[RPBE on r2SCAN geometries] α-Al2O3(0001) fluorinated with 5.1 nm⁻² terminal F and 5.1 nm⁻² bridging F, recoil ejection of Al from the surface, Al launched straight out along the surface normal, 5×Al-O + 1×Al-F bonds, 3.24 Å under the highest atom, A = 1.37 nm², T = 0 K (remark: not checked against measurements): energy required to fully detach neutral Al without re-optimisation of any atomic positions = 14.62 eV